[BLYP+D3(BJ)] cubic Mg2Si [Fm-3m]: formation enthalpy = -0.22 eV per atom [experiment: formation enthalpy -0.2197 eV/atom (cubic)]
[PET-OMat-S (machine-learned potential)] cubic MnYS3 [Pm-3m]: formation enthalpy = -0.93 eV per atom